GGA-PBE predicts that Zr3FeB4 (Pmmm) has a net magnetic moment of 0.05 μB per atom.
GGA-PBE gives Ni5Nb3Sb5 (Imm2, #44) a net magnetic moment of 0.00 μB per atom.
r²SCAN+rVV10 predicts that Hf2TeBr6 (C2/m, #12) has a net magnetic moment of 0.00 μB per atom.
r²SCAN gives CsMn2N2 (I4/mmm) a net magnetic moment of 0.00 μB per atom.
r²SCAN+rVV10 predicts that Pd3BrCl5 (P-1, #2) has a net magnetic moment of 0.00 μB per atom.
GGA-PBE predicts that Ac2Sc2SrO7 (I4/mmm, #139) has a net magnetic moment of 0.00 μB per atom.
r²SCANh gives PdCoRb2F6 (Fm-3m, #225) a net magnetic moment of 0.10 μB per atom.
r²SCAN predicts that NaSbO2 (C2/c, #15) has a net magnetic moment of 0.00 μB per atom.